Computed values

## amorphous multicomponent oxide with In, Ga and Zn cations in a mole ratio of 5:1:6, O atom (bonded to 2 In and 2 Zn at 2.08 to 2.14 Å), defect-free, quenched sample 5
DFT-r2SCAN results
remark: such values missed their lab check; a learned potential made the glass
¹⁷O QCC (C_Q): 3.94 MHz
η_Q: 0.38

## amorphous multicomponent oxide with In, Ga and Zn cations in a mole ratio of 1:1:4, O atom (bonded to 1 In and 3 Zn; 3.51 Å from the defect) at an O vacancy (charge +2; the missing O was bonded to 4 Zn; nearest metals Zn at 1.9 Å, Zn at 2.0 Å, Zn at 2.2 Å, Zn at 2.5 Å and Zn at 3.4 Å)
DFT-r2SCAN results
remark: such values missed their lab check; a learned potential made the glass; includes a lasting rearrangement of the glass
¹⁷O QCC (C_Q): 2.18 MHz
η_Q: 0.61

## amorphous In-Zn-O with In:Zn = 1:2, O atom (bonded to 4 Zn; 2.85 Å from the defect) at two interstitial H from a split H2 (charge 0; as one H on metal and a hydroxyl; the metals nearest to either H are Zn at 1.6 Å, Zn at 2.4 Å, Zn at 2.4 Å, Zn at 2.5 Å and In at 2.6 Å)
LAK on r2SCAN geometries results
remark: such values missed their lab check; a learned potential made the glass
¹⁷O QCC (C_Q): -2.50 MHz

## amorphous In-Zn oxide (In:Zn = 1:5), O atom (bonded to 2 In and 2 Zn; 3.96 Å from the defect) at an O vacancy holding one H (charge +1; as H on metal; the missing O was bonded to 1 In and 3 Zn; nearest metals Zn at 2.1 Å, Zn at 2.2 Å, Zn at 2.4 Å, In at 2.4 Å and Zn at 3.1 Å)
HSE06 on r2SCAN geometries results
remark: such values missed their lab check; a learned potential made the glass
¹⁷O QCC (C_Q): 3.15 MHz